Q: What does DFT-r2SCAN give for GaNb5(110) surface [Cmmm] (outermost layer half a layer of Ga, subsurface Nb)?
A: The scalar surface stress ½ Tr f (positive if tensile) is 2.6 N/m.

Task: estimate the DFT-r2SCAN result for the (001) surface of ThCr2Si2-type LaCo2Si2 [I4/mmm] (ending in half a plane of La over Si).
Answer: WF 1.8 eV

Q: What does r2SCAN with HSE06 band edges give for magnesium-site nickel (Ni_Mg) in Mg2SSe2Zn [Cmc2_1]?
A: The (+/0) donor level above the valence band is 0.55 eV, the (+/0) donor level below the conduction band is 2.98 eV, the (0/-) acceptor level above the valence band is 2.54 eV and the (0/-) acceptor level below the conduction band is 0.99 eV.

Q: What does DFT-r2SCAN give for AgCuS(010) surface [Pnma] (outermost layer AgCuS, subsurface AgCuS, from the bulk band edges)?
A: The CBM depth below vacuum is 4.3 eV.

Task: estimate the r2SCAN with HSE06 band edges result for oxygen-site nitrogen (N_O) in BiO4Y [P2/c] (4g site at (0.25, 0.45, 0.98)) (remark: further charges may be stable).
Answer: (3+/2+) triple donor level above the valence band 1.47 eV, (3+/2+) triple donor level below the conduction band 0.69 eV, (2+/+) double donor level above the valence band 1.48 eV, (2+/+) double donor level below the conduction band 0.68 eV, (+/-) transition level above the valence band 1.95 eV and (+/-) transition level below the conduction band 0.21 eV

Q: What does DD-RSH-CAM give for Nb on Sc's site in wolframite-type ScNbO4 [P2/c]?
A: The ZPL energy for hole capture by the +1 charge state is 4.24 eV, the lattice relaxation energy for hole capture by the +1 charge state is 0.97 eV, the average phonon energy for hole capture in charge state +1 is 90 meV, the S (Huang–Rhys, lower bound) for h⁺ capture at q = +1 is 10.8, the classical hole capture barrier (q = +1) is 2.73 eV and the emission maximum assuming radiative hole capture by a center of charge +1 is 3.26 eV.

Task: estimate the DFT-r2SCAN result for Bi3O7V(001) surface [P-1] (outermost layer Bi, subsurface O).
Answer: γ_surf 0.4 J m⁻²

Q: What does r2SCAN+rVV10 with HSE06 band edges give for sulfur on the mercury site (S_Hg) in ordered Mg0.25Hg0.75S [P-43m]?
A: The N_unpaired (q = +3) is 1, the N_unpaired (q = +2) is 0.00, the N_unpaired (q = +1) is 1, the N_unpaired (q = 0) is 0.00, the N_unpaired (q = -1) is 1 and the N_unpaired (q = -2) is 0.00.

Q: What does DFT-r2SCAN give for a neutral oxygen vacancy (V_O) in ordered In1.5Ga0.5O3 [Ia-3] (O-rich chemical potentials)?
A: The E_f is 4.2 eV.

Q: What does r2SCAN+rVV10 with HSE06 band edges give for tin-site aluminum (Al_Sn) in stannite Ag2CdS4Sn (at the chemical potential limit most favorable to the defect)?
A: The formation energy (charge +1, Fermi level at VBM) is 1.68 eV, the formation energy (charge 0, Fermi level at VBM) is 0.99 eV and the formation energy (charge -1, Fermi level at VBM) is 1.08 eV.

Task: estimate the DFT-r2SCAN result for C2CoTb(111) surface [Amm2] (outermost layer Co, subsurface Tb).
Answer: WF 3.2 eV

Q: What does DFT-r2SCAN give for a random solid solution of Gd0.875Bi0.125VO4 [I4_1/amd]?
A: The ΔHf is -3.1 eV per atom.